Within r²SCAN, orthorhombic ordered CaHf₁.₅Zr₀.₅C₂O in No. 51 is found to have a formation energy of -1.69 eV per atom. Within r²SCAN, rhombohedral Zr₁₂CsSb₈N₈ in No. 166 is found to have a volume of 21.7 Å³ per atom. Na8Mg2In4SnGeTeSe4S11 in P1 was studied in r²SCANh, where its net magnetic moment equals 0.00 μB per atom. monoclinic WZr₂C₃ in No. 12 was studied in r²SCAN, where its volume equals 11.9 Å³ per atom. Within r²SCAN+rVV10, AgAl3As2Te2 in P-4m2 is found to have a bulk modulus of 62 GPa. hexagonal InRhDy in No. 189 was studied in r²SCAN, where its shear modulus equals 32 GPa and its Young's modulus equals 87 GPa. The neutral point defect V_S in monoclinic ZrHfScLiS₆ in No. 5 (S-rich) was studied in r²SCAN+rVV10, where its formation energy equals 3.85 eV. monoclinic Ta₁₇TiMnLi₁₇O₃₆ in No. 8 was studied in r²SCAN, where its volume equals 9.5 Å³ per atom. Within GGA-PBEsol, CaNiIr in Imma is found to have a net magnetic moment of 0.00 μB per atom. Within r²SCAN, CsCoZr3SiS3 in R-3m is found to have a surface energy of the lowest termination of the easiest face of 0.32 J/m² and a work function of the lowest termination of the easiest face of 1.94 eV. Within GGA-PBEsol, monoclinic Ta₃InCdHgTl₂O₁₄ in No. 15 is found to have a bulk modulus of 151 GPa. triclinic In₂Ca₁₀O₁₃ in No. 2 was studied in r²SCANh, where its calculated band gap equals 4.72 eV.